* La6 O12 Te1 in R-3: r2SCAN average volume per atom 16.2 Å^3/atom